First-principles data

[DFT-r2SCAN] B2 Be3 Li2 O8 Zn1 (102) surface (P-4, #81): γ_surf = 1.22 J/m^2
[r2SCAN+rVV10] Pm-3m SrTiO3(100) on R-3 La4Ti3O12(10-14): work of interfacial separation = 1.52 J/m^2, d_min (film–substrate) = 1.86 Å, interface dipole = 1.28 eV
[r2SCAN+rVV10 with HSE06 band edges] film of LaB6 (111) [Pm-3m] on Si (111) [Fd-3m] (remark: this method failed a lab check: a barrier's change between two metals on one substrate): Schottky barrier to the conduction band = 0.497 eV, Schottky barrier to the valence band = 0.619 eV
[r2SCAN+rVV10] Al (111) [Fm-3m]/BaBr2 (001) [Pnma] stack (remark: this method failed a lab check: work of separation): work of interfacial separation = 0.371 J/m^2
[r2SCAN+rVV10] 1L PdSe2/WSi2 (110) interface (remark: the sheet didn't stay whole): W_ad (unrelaxed) = 2.80 J/m^2, interlayer distance = 2.57 Å, work function Φ of the contact = 4.30 eV, E_vac(with sheet) − E_vac(without sheet) = 0.873 eV
[r2SCAN+rVV10] I4/mcm Zr2Si(001) on I-42d AgGaTe2(101) (remark: this method failed a lab check: work of separation): work of interfacial separation = 2.48 J/m^2
[r2SCAN+rVV10 with HSE06 band edges] Cu3VSe4 (110) [P-43m] covered by SrWO4 (001) [I41/a], coincidence cell 2: E_v(SrWO4) - E_v(Cu3VSe4) = -3.87 eV, E_c(SrWO4) - E_c(Cu3VSe4) = 0.379 eV
[r2SCAN+rVV10] MgF2 (110) [P42/mnm]/Bi2O2Se (101) [I4/mmm] stack: work of interfacial separation = 0.420 J/m^2, d_min (film–substrate) = 1.99 Å, interface dipole = 1.08 eV